| Formula | Case | Theory | Remark | Result |
|---|---|---|---|---|
| amorphous Al3O3N with one added Ga atom | defect charge +2, E_F at mid-gap, mean over cells (lowest-energy site in each) | PBEsol on r2SCAN geometries | not checked against measurements; a learned potential made the glass | dissolution energy relative to bulk Ga 1.51 eV; solution energy relative to an isolated Ga atom -1.56 eV |
| 4H-carborundum | silicon–aluminum complex (Si_C–Al_Si), 4H, charge 0, S = 1/2, quasi-cubic C and Si sites, approx. C_3v symmetry | PBEsol on HSE06 geometries | - | net spin magnetization summed over all Al sites 0.11 electrons; net spin magnetization summed over all C sites 0.38 electrons; net spin magnetization summed over all Si sites 0.51 electrons |
| the reaction CHC(O)CCHO* + O* → CC(O)CCHO* + OH* on Ir(100) | - | optB88-vdW//rev-vdW-DF2 | the same calculation in rev-vdW-DF2 missed its lab check; a lower minimum lies just before the saddle | activation barrier with respect to the separately adsorbed reactants 0.78 eV |
| otherwise clean GaAs(110) | reaction PHC(CH3)3* → PH* + H* + CH2C(CH3)2(g) (β-hydride elimination; the group's β H atom goes to a surface As atom that is three or more bonds from its site) at two bonded surface atoms (Ga-PHC(CH3)3 and As-H), 1.35 nm² cell | HSE06-D3(BJ)//r2SCAN+rVV10 | not checked against measurements | reaction energy ΔE_r to the isolated products 2.47 eV; E_rxn, adsorbed final state, no desorption 2.08 eV; desorption energy of the volatile product 0.39 eV |
| elemental silicon (Si) | nickel–zinc complex (Ni_i–Zn_Si), charge -1, spin 1/2, about Cs symmetry, nucleus: Si with 4 Si at 2.36 Å, 8.01 Å from the atom with the most spin, mean of 2 alike | DD-PBE0 on HSE06 geometries | the isotropic part lacks core polarization | ²⁹Si a_iso -8.12 MHz; ²⁹Si anisotropic HFCC A_aniso (A∥ = A_iso + 2A_aniso) -1.66 MHz |
| amorphous SiO2 with a surface F coverage of 4.1 nm⁻² | etch step (*O)SiF3 + FNO(g) → *ONO + SiF4(g) (FNO breaking the last Si-O back bond; once the site has reacted with 2 HF), reacting Si initially has nearest neighbors F at 1.56, 1.57 and 1.57 Å and O at 1.60 Å and loses its bond to the one at 1.60 Å, 1.45 nm² cell | HSE06-D3(BJ)//r2SCAN+rVV10 | r2SCAN+rVV10 missed its lab check on barriers; a lower path may exist; one patch of a glass that a learned potential made; one site of one small amorphous model; the surface is metastable, as it has a lower form | E(TS) − E(adsorbed reactants) 0.73 eV; TS energy relative to isolated reactants 0.38 eV; energy barrier for the back reaction from the adsorbed product complex 0.17 eV |
| reaction ScCp3* → Sc(cyclo[CCHCHCHCH])Cp2* + H* on Al/Sc-terminated Al3Sc(111) precovered with 15.3 Al per nm² | simulation cell of 2.03 nm² in the surface plane | RPBE//rev-vdW-DF2 | the barrier may be too high, as the path starts above the reactants' lowest state; the surface itself rearranges; a lower path, on which other bonds change too, may exist; the barrier may be too low, as DFT didn't follow the whole path | saddle-point energy with respect to the gaseous reactant 1.35 eV; transition-state destabilisation relative to the clean surface, both energies referenced to the gas (positive = less stable) 0.41 eV |
| the aqueous equilibrium [Ce(C2H5O7P2)(H2O)6] ⇌ [Ce(C2H4O7P2)(H2O)4]⁻ + 2 H2O + H⁺ | ligand, in any protonation state: 1-hydroxyethane-1,1-diphosphonate | PBE0-D3(BJ)/SMD//B3LYP-D4 with 12 explicit outer waters | the same calculation in ωB97M-V/SMD missed its lab check; the method's mean absolute error on like measurements is 2.2 log units | ionisation constant pKa at 25 °C 3.9 |
| a single Co adatom on Rh(110) | - | PBEsol | - | shortest distance to an Rh atom at the most stable adsorption site 2.39 Å; vertical adatom height in the most favourable adsorption site, referenced to the clean surface's outermost atom 1.10 Å; Bader partial charge at the energetically preferred site 0.26 e; size of the adatom's Hirshfeld spin moment at its lowest-energy binding site 2.03 μB |
| a free-standing (-111) film of 6 cation layers cut from monoclinic (P21/c) ZrO2 | bare, doped with 2 Dy for Zr and 1 O vacancy per 44 Å² cell, dopants in the middle layers | PBEsol on r2SCAN+rVV10 geometries | not checked against measurements | solution energy per Dy, taking up bixbyite Dy2O3 and giving off monoclinic ZrO2 0.638 eV per Dy; magnitude of the dopant-induced change in the vacuum potential step across the slab 0.35 eV |
| reaction [Au(C3H4N2)(H2O)3]³⁺ + C3H4N2 ⇌ [Au(C3H4N2)2(H2O)2]³⁺ + H2O in aqueous solution | ligand, in any protonation state: pyrazole | ωB97M-V/C-PCM//B3LYP-D4 with no outer waters | the same calculation in ωB97M-V/SMD missed its lab check | log10 of the complex formation constant at 25 °C 19.8 |
| beta-gallia | magnesium–beryllium complex (Mg_Ga–Be_Ga), most stable configuration of each charge state | HSE06 | the pair may not be bound; not checked against measurements | minimum eigenvalue of the elastic dipole tensor P(q = -2), electron chemical potential at the VBM (positive for a defect that expands the host) -5.1 eV; P_2 (principal elastic dipole components ordered P_1 ≤ P_2 ≤ P_3, positive = expansive), q = -2, E_F = E_VBM -4.1 eV; largest elastic dipole eigenvalue at charge -2, Fermi energy at the valence-band maximum (positive if the lattice expands) -2.0 eV |